Calculated properties

| Compound | System | Method | Remark | Result |
|---|---|---|---|---|
| fluorinated monoclinic HfO₂(1̄11) surface with 18.3 F atoms per nm² | one impact of a neutral 25 eV Ar atom, normal incidence, trajectory passing 1.88 Å from a F atom 1.8 Å above the top and 1.18 Å from a F atom 1.2 Å above the top, slab at 0 K, depth measured down from the host's highest atom, negative above it | r²SCAN molecular dynamics | the total energy wasn't well conserved; one trajectory, not a mean | gain in potential energy (at 279.4 fs) 11.00 eV; gain in potential energy (at 530.9 fs) 5.84 eV |
| O-covered W(110) (14.2 O nm⁻², added to the bare surface) | one impact of a neutral 15 eV Ar atom, normal incidence, trajectory passing 1.43 Å from an O atom 1.2 Å above the top and 1.75 Å from an O atom 1.2 Å above the top, slab at 0 K, depth measured down from the host's highest atom, negative above it | r²SCAN molecular dynamics | one trajectory, not a mean | gain in potential energy (at 64.6 fs) 7.59 eV; gain in potential energy (at 77.4 fs) 6.35 eV; gain in potential energy (at 89.4 fs) 5.73 eV; gain in potential energy (at 101.3 fs) 4.40 eV; gain in potential energy (at 113.1 fs) 5.40 eV; gain in potential energy (at 154.2 fs) 3.98 eV |
| α-Al₂O₃(0001), hydroxylated (bridging OH: 15.3 per nm²) | recoil ejection of Al from the surface, 8.111 eV Al recoil perpendicular to and away from the surface, site 1.76 Å below the outermost atom, 6 Al–O surface bonds, cell area 1.37 nm², 0 K, one run | r²SCAN molecular dynamics | may be off, as the trajectory didn't conserve energy well | gain in potential energy (at 144.17 fs) 5.29 eV; gain in potential energy (at 160.67 fs) 5.85 eV; gain in potential energy (at 230.69 fs) 5.98 eV; gain in potential energy (at 259.24 fs) 6.03 eV |
| ZrO₂(1̄11) (monoclinic), bare then modified, O ⟶ 2 Cl at 3.0 nm⁻² | recoil ejection of Zr from the surface, Zr given 20.5 eV along the outward surface normal, 4 Zr-O and 2 Zr-Cl bonds to the rest of the surface, Δz = 2.35 Å below the highest atom, 1.33 nm² cell, 0 K, single run | r²SCAN molecular dynamics | may be off, as the trajectory didn't conserve energy well | gain in potential energy (at 112.32 fs) 11.40 eV; gain in potential energy (at 172.08 fs) 12.46 eV; gain in potential energy (at 208.84 fs) 12.97 eV; gain in potential energy (at 244.15 fs) 13.54 eV; gain in potential energy (at 285.1 fs) 12.27 eV |